Rb6Si10O23 (Amm2), neutral oxygen vacancy (VO), 4c site (0.25, 0, 0.52), under O-rich conditions by r2SCAN → defect formation energy 5.31 eV
Ge0.75Ir0.25O2 (P42/mnm), randomly mixed alloy by r2SCAN (remark: Its Ir was calculated without spin, though such an ion may have a moment. In our three tests the state with spin was the lower, so these values may be a wrong state's) → mean nearest neighbour distances (Ge–O) 1.90 Å, mean nearest neighbour distances (Ir–O) 1.97 Å